First-principles data

With hybrid DFT (HSE06), we obtain for NaIn$_{3}$Al$_{4}$Se$_{8}$ (P1) a calculated E$_{g}$ (with SOC) of 1.10 eV. Calculations on Ba$_{3}$Sm$_{4}$O$_{9}$ (R3) with r2SCANh (remark: 4f levels left out) yield a calculated E$_{g}$ (with SOC) of 4.74 eV. With hybrid DFT (HSE06), we obtain for LiCu$_{3}$Ga$_{4}$S$_{8}$ (P$\bar{4}$) a calculated E$_{g}$ (with SOC) of 2.47 eV. Calculations on Cs$_{4}$Sb$_{2}$IBrCl$_{10}$ (P4/mmm) with HSEsol yield a calculated E$_{g}$ (with SOC) of 0.76 eV, a density of 3.70 g/cc and a decomposition energy ΔE$_{d}$ (compound minus competing phases) of 11 meV atom⁻¹. With hybrid DFT (HSE06), we obtain for CuCd$_{4}$O(OH)$_{3}$Cl$_{4}$ (P3m1) a calculated E$_{g}$ (with SOC) of 1.83 eV. Calculations on GaTi$_{4}$SbO$_{12}$ (Fdd2) with r2SCANh yield a calculated E$_{g}$ (with SOC) of 3.17 eV, a density of 5.08 g/cc and a decomposition energy ΔE$_{d}$ (compound minus competing phases) of 6 meV atom⁻¹. With hybrid DFT (HSE06), we obtain for Hg$_{5}$W$_{18}$O$_{54}$ (Cm) a calculated E$_{g}$ (with SOC) of 0.70 eV. With r2SCAN0, we obtain for Li$_{2}$Ca$_{2}$NdYF$_{12}$ (Pc) (remark: 4f levels left out) a calculated E$_{g}$ (with SOC) of 11.69 eV. Calculations on Pt$_{12}$(BF$_{4}$)(PO$_{4}$)(SO$_{4}$)$_{10}$ (P2) with hybrid DFT (HSE06) yield a calculated E$_{g}$ (with SOC) of 1.39 eV.